DFT results

- monoclinic Ta₄Pd₃Au (Pm, No. 6), +0.5% biaxial strain in the (100) plane: r²SCAN+SOC density of states within about 0.2 eV of the Fermi level 0.622 states/eV per atom
- trigonal In₃AlNAs₃ (P3m1, No. 156), on the lattice of Ga3AlNAs3: r²SCAN density of states within about 0.2 eV of the Fermi level 0.059 states/eV per atom
- hexagonal Ta₄SnC₂As (P-6m2, No. 187): r²SCAN density of states within about 0.2 eV of the Fermi level 0.377 states/eV per atom
- TaRuCo2 (I4/mmm), -1.6% biaxial strain in the (001) plane: r²SCAN density of states within about 0.2 eV of the Fermi level 0.714 states/eV per atom, mean Fermi velocity 3.365 10⁵ m/s, energy relative to the unstrained cell 10.57 meV/atom, mean in-plane stress, positive in tension -8.372 GPa
- Y2C electride (R-3m), +1.8% shear strain between [0001] and [11-20]: revTPSS density of states within about 0.2 eV of the Fermi level 0.909 states/eV per atom, mean Fermi velocity 2.073 10⁵ m/s
- orthorhombic RuPdNi₂B₂ (Fmm2, No. 42): r²SCAN (remark: doubtful: the average over energy may be far from the value at the Fermi level itself, and can even change the other way) density of states within about 0.2 eV of the Fermi level 0.492 states/eV per atom
- tetragonal Cu₃AsTe₄ (I-42m, No. 121): HSE12s density of states within about 0.2 eV of the Fermi level 0.126 states/eV per atom
- CoNiCuAl2 (P3m1), at 12 GPa: HLE17 density of states within about 0.2 eV of the Fermi level 0.494 states/eV per atom
- cubic NbMnRuGa (F-43m, No. 216), -3% biaxial strain in the (001) plane: PBEsol density of states within about 0.2 eV of the Fermi level 0.850 states/eV per atom, mean Fermi velocity 2.188 10⁵ m/s, spin polarisation near the Fermi level -77.40 %, largest spin moment on one atom 0.899 μB, magnetocrystalline anisotropy (positive for an easy axis) -0.003 meV/atom, magnetocrystalline anisotropy per volume (positive for an easy axis) -0.039 MJ/m³
- monoclinic Mo₂As₃ (C2/m, No. 12), -1.6% biaxial strain in the (001) plane: r²SCAN density of states within about 0.2 eV of the Fermi level 0.368 states/eV per atom, energy relative to the unstrained cell 7.225 meV/atom, mean in-plane stress, positive in tension -4.362 GPa
- trigonal PrAg₃Sb₂ (P-3m1, No. 164): mTASK density of states within about 0.2 eV of the Fermi level 0.793 states/eV per atom, spin polarisation near the Fermi level 83.61 %, largest spin moment on one atom 2.086 μB
- hexagonal Nb₄B₂SnSe (P-6m2, No. 187): r²SCAN density of states within about 0.2 eV of the Fermi level 0.357 states/eV per atom
- rhombohedral SrPtCuZn (R3m, No. 160): vdW-DF-cx density of states within about 0.2 eV of the Fermi level 0.357 states/eV per atom, mean Fermi velocity 6.237 10⁵ m/s
- TiAl3-type VPt₃, -2.4% biaxial strain in the (001) plane: r²SCAN density of states within about 0.2 eV of the Fermi level 0.711 states/eV per atom, mean Fermi velocity 4.358 10⁵ m/s, spin polarisation near the Fermi level 35.04 %, largest spin moment on one atom 1.202 μB, energy relative to the unstrained cell 22.48 meV/atom, mean in-plane stress, positive in tension -10.54 GPa; vs experiment: unstrained VPt3 (phase not stated): ordered moment 1 μB (for V, 1.7 K, atomically ordered)
- hexagonal RePt₃ (P6₃/mmc, No. 194): r²SCAN (remark: doubtful) density of states within about 0.2 eV of the Fermi level 0.865 states/eV per atom
- tetragonal Ti₂Co₄AgIr (P4/mmm, No. 123): PBEsol density of states within about 0.2 eV of the Fermi level 0.987 states/eV per atom
- Mo2Zn2C (P63/mmc): AM05 density of states within about 0.2 eV of the Fermi level 0.771 states/eV per atom
- monoclinic MnIrO₄ (P2/m, No. 10), -1% biaxial strain in the (100) plane: mBEEF (remark: doubtful) density of states within about 0.2 eV of the Fermi level 0.383 states/eV per atom, spin polarisation near the Fermi level 58.95 %, largest spin moment on one atom 2.962 μB
- IrAg2CuAl4 (P3m1), +1.5% biaxial strain in the (0001) plane: LDA density of states within about 0.2 eV of the Fermi level 0.238 states/eV per atom
- BaScAl2O6 (R-3): r²SCAN density of states within about 0.2 eV of the Fermi level 0.923 states/eV per atom
- orthorhombic TiPtGeSi (Pmn2₁, No. 31): LDA density of states within about 0.2 eV of the Fermi level 0.490 states/eV per atom
- tetragonal HfCoGa₅ (P4/mmm, No. 123): HSE06 density of states within about 0.2 eV of the Fermi level 0.298 states/eV per atom
- trigonal Ga₂Bi₂Te₅ (P-3m1, No. 164): rev-vdW-DF2 density of states within about 0.2 eV of the Fermi level 0.389 states/eV per atom
- trigonal diiron silicide (P-3m1, No. 164), +1.6% uniaxial strain along [0001], other dimensions held: OFR2 density of states within about 0.2 eV of the Fermi level 0.487 states/eV per atom, spin polarisation near the Fermi level 70.68 %, largest spin moment on one atom 2.592 μB